Computed values

Q: What does r²SCAN give for the La_Ni[0] defect in Ga₃NiLa₄ [Pmm2, no. 25] (32-atom cell)?
A: The density of states within about 0.4 eV of the Fermi level is 0.851 states/eV per atom.

Q: What does GGA-PBEsol give for the Va_Al[0] defect (site 5 of 6) in aluminum oxide [Pm, no. 6] (30-atom cell, Al-rich)?
A: The defect formation energy is 11.63 eV.